Simulation summary

| formula | space group | case | method | remark | result |
|---|---|---|---|---|---|
| α-Al2O3 | R-3c | Ge on Al's site next to a vacancy of O, charge -2, spin 1/2, about C1 symmetry, nucleus: Al with 5 O at 1.87 to 2.05 Å, 2.34 Å from the atom with the most spin | r²SCAN on HSE06 geometries | - | quadrupole coupling eQVzz/h of ²⁷Al -16.1 MHz; net spin on the atom (in its Voronoi cell) 0.040 electrons |
| wurtzite AlN | P63mc | interstitial C, charge 0, spin 1, about Cs symmetry, nucleus: Al with 4 N at 1.87 to 1.90 Å, 4.59 Å from the atom with the most spin, mean of 2 alike | HSE | the ground state is unsure | quadrupole coupling eQVzz/h of ²⁷Al 2.42 MHz; field-gradient asymmetry η 0.68; net spin on the atom (in its Voronoi cell) 0.004 electrons; net s spin on the atom (in its PAW sphere) 0.001 electrons; net p spin on the atom (in its PAW sphere) 0.002 electrons |